DFT results

r²SCAN+D3(BJ)+SOC gives neutral Vac_Sr (site 2 of 4) in Bi4 O3 Sr10 in No. 139 (34-atom cell, from the pure elements) (remark: doubtful: it includes the strain energy of another functional's geometry) a defect formation energy of -0.74 eV. r²SCAN-L predicts that neutral Vac_Pt (site 2 of 5) in Pt12 Ta1 Y3 in No. 123 (32-atom cell, from the pure elements) (remark: doubtful: it includes the strain energy of another functional's geometry) has a defect formation energy of 1.63 eV. SevenNet-l3i5 (machine-learned potential) predicts that neutral Vac_Ba in Ba4 Ca1 F10 in No. 87 (30-atom cell, from the pure elements) has a defect formation energy of 11.83 eV. PET-OMat-S+D3(BJ) (machine-learned potential) gives a neutral Cd interstitial in CsCdBr3 in P63/mmc (30-atom cell, from the pure elements) a defect formation energy of 1.62 eV. DFT (r2SCAN) predicts that neutral Ga_i in As3 Ga1 In3 Sb1 in No. 1 (32-atom cell, from the pure elements) has a defect formation energy of 2.08 eV. SevenNet-l3i5 (machine-learned potential) gives neutral H_i in Fe4 Mg1 Mo1 in No. 216 (24-atom cell, from the pure elements) a defect formation energy of -0.16 eV. PET-OMat-S (machine-learned potential) predicts that neutral Vac_La in Al2 La1 Si2 in No. 164 (45-atom cell, from the pure elements) has a defect formation energy of 3.49 eV. DFT (r2SCAN) predicts that neutral Si_Ni in Ni2 P1 Si1 Y1 in No. 107 (25-atom cell, from the pure elements) has a defect formation energy of 2.16 eV. hybrid DFT (HSE06) predicts that neutral H_i in B2 O5 Sr1 Zn1 in No. 5 (27-atom cell, from the pure elements) (remark: doubtful: it includes the strain energy of another functional's geometry) has a defect formation energy of 3.14 eV. DFT (r2SCAN) predicts that a neutral Mg vacancy in MgCdTe2 in Pmn21 (32-atom cell, from the pure elements) has a defect formation energy of 4.31 eV. MACE-MPA-0 (machine-learned potential) predicts that neutral Vac_Pt in O6 Pt2 Sr1 in No. 162 (27-atom cell, from the pure elements) has a defect formation energy of 6.51 eV. DFT (r2SCAN) predicts that neutral Vac_As (site 1 of 2) in Al2 As3 Ga2 P1 in No. 38 (32-atom cell, from the pure elements) has a defect formation energy of 3.89 eV. DFT-PBEsol gives neutral H_i in Cu2 Hg1 O4 in No. 141 (28-atom cell, from the pure elements) a defect formation energy of -1.07 eV. DFT (LDA) gives neutral Vac_Hg (next to 3 S and 1 Se) in Hg3 S2 Se1 in No. 8 (36-atom cell, from the pure elements) (remark: doubtful: it includes the strain energy of another functional's geometry) a defect formation energy of 2.63 eV. DFT (r2SCAN) predicts that neutral Vac_Se (site 4 of 5) in a sheet of Ga6 S1 Se5 (36-atom cell, from the pure elements) has a defect formation energy of 3.05 eV. DFT-PBEsol predicts that neutral Vac_Se in Sc5 Se4 in No. 87 (27-atom cell, Sc-rich) has a defect formation energy of 1.36 eV. hybrid DFT (HSE06) predicts that neutral Vac_P (site 2 of 2) in As1 Ga7 P2 Sb4 in No. 160 (42-atom cell, from the pure elements) (remark: doubtful: it includes the strain energy of another functional's geometry) has a defect formation energy of 2.78 eV. DFT-PBEsol gives neutral Vac_Cd in Ca1 Cd1 F6 Rb2 in No. 225 (40-atom cell, from the pure elements) a defect formation energy of 8.28 eV. hybrid DFT (HSE06) predicts that neutral Vac_Te in In4 S3 Te1 in No. 6 (32-atom cell, from the pure elements) (remark: doubtful: it includes the strain energy of another functional's geometry) has a defect formation energy of 1.43 eV. DFT (LDA) predicts that a neutral K-on-Rb antisite in RbKCd2As2 in P-3m1 (24-atom cell, from the pure elements) (remark: doubtful: it includes the strain energy of another functional's geometry) has a defect formation energy of 0.06 eV. MACE-MPA-0 (machine-learned potential) predicts that neutral Va_Si in C2 Si1 Ta2 V1 in No. 107 (30-atom cell, from the pure elements) has a defect formation energy of 1.26 eV. DFT (r2SCAN) gives a neutral Al vacancy in Ta2Ir2AlSb in Fdd2 (24-atom cell, from the pure elements) a defect formation energy of 5.20 eV. DFT-PBEsol predicts that neutral Cu_i in Ag1 Al5 Co2 Cu2 in No. 8 (30-atom cell, from the pure elements) has a defect formation energy of -0.13 eV. TM gives neutral Vac_Al (site 1 of 3) in Al8 Pd1 Ti2 in No. 123 (44-atom cell, from the pure elements) (remark: doubtful: it includes the strain energy of another functional's geometry) a defect formation energy of 1.59 eV.